First-principles data

Formula; Symmetry; System; Method; Remark; Result
Ba2Cu2Cd2S5; C2/m; -2% uniaxial strain along [001]; PBEsol; -; "energy relative to the unstrained cell 1.921 meV/atom; uniaxial stress, positive in tension -1.447 GPa"
B2CaO6Si; R-3; +2% biaxial strain in the (11-20) plane, other dimensions held; MACE-MPA-0 (machine-learned potential); -; "energy relative to the unstrained cell 7.725 meV/atom; mean in-plane stress, positive in tension 6.096 GPa"
Pb5S2Se2Te; R3m; -1% uniaxial strain along [0001]; PBEsol; -; "energy relative to the unstrained cell 0.410 meV/atom; uniaxial stress, positive in tension -0.461 GPa"
scandium orthoniobate; Cmc2_1; +1.6% biaxial strain in the (001) plane; PBEsol; -; "energy relative to the unstrained cell 5.564 meV/atom; mean in-plane stress, positive in tension 4.364 GPa"
InSn; P4/mmm; -2% uniaxial strain along [100]; r2SCAN+SOC; doubtful: the k-mesh, or the interpolation on it, may be too coarse; "energy relative to the unstrained cell 2.538 meV/atom; uniaxial stress, positive in tension -1.573 GPa"
2H-tungsten(IV) selenide; -; +1% uniaxial strain along [11-20], other dimensions held; rev-vdW-DF2; -; "energy relative to the unstrained cell 0.905 meV/atom; uniaxial stress, positive in tension 1.840 GPa"
ordered Ga0.75Al0.25P0.5Sb0.5; R3m; -1.2% uniaxial strain along [11-20]; r2SCAN+rVV10; -; "energy relative to the unstrained cell 0.939 meV/atom; uniaxial stress, positive in tension -1.133 GPa"
C4Si3Ti; P3m1; +2.4% uniaxial strain along [1-100]; GFN1-xTB (tight binding); -; "energy relative to the unstrained cell 5.909 meV/atom; uniaxial stress, positive in tension 6.976 GPa"
KLuSe2; P-3m1; +2% biaxial strain in the (10-10) plane; r2SCAN+D3(BJ)-ATM+SOC; -; "energy relative to the unstrained cell 6.023 meV/atom; mean in-plane stress, positive in tension 1.687 GPa"
YGaN2; P-4m2; -0.5% uniaxial strain along [100]; r²SCAN; -; "energy relative to the unstrained cell 0.195 meV/atom; uniaxial stress, positive in tension -0.766 GPa"
ordered Cs0.5Rb0.5LiZnO2; C222; +2% uniaxial strain along [001]; r²SCAN; -; "energy relative to the unstrained cell 2.094 meV/atom; uniaxial stress, positive in tension 2.292 GPa"
SrCaGe2Se4; P2/m; -2.4% biaxial strain in the (001) plane; r2SCAN+rVV10; -; "energy relative to the unstrained cell 8.378 meV/atom; mean in-plane stress, positive in tension -2.268 GPa"
In3Ga2P3As2; Imm2; +2% biaxial strain in the (001) plane, other dimensions held; r²SCAN; -; "energy relative to the unstrained cell 9.041 meV/atom; mean in-plane stress, positive in tension 2.827 GPa"
RuIr5; Cmmm; +1% biaxial strain in the (001) plane; SevenNet-l3i5 (machine-learned potential); -; "energy relative to the unstrained cell 3.160 meV/atom; mean in-plane stress, positive in tension 3.405 GPa"
ordered In0.4Ga0.6As0.4Sb0.6; R3m; +1% biaxial strain in the (10-10) plane; HSE06; -; "energy relative to the unstrained cell 2.044 meV/atom; mean in-plane stress, positive in tension 1.092 GPa"
In4AlP4As; Imm2; +1.5% biaxial strain in the (010) plane; r²SCAN; -; "energy relative to the unstrained cell 4.856 meV/atom; mean in-plane stress, positive in tension 2.038 GPa"